Simulation summary

1T-PtSe2 monolayer, free-standing, with one top-side Se point vacancy and one Ir atom / HSE06+rVV10 on r2SCAN+rVV10 geometries (remark: not checked against measurements; may not be converged; from below, a trap on the path costs more to leave; assumes that the spin changes freely) / through-layer migration barrier for an atom landing on the upper face, relative to its landing site: 3.47 eV / ΔE‡ for upward passage through the sheet, relative to the landing site on the lower face: 0.58 eV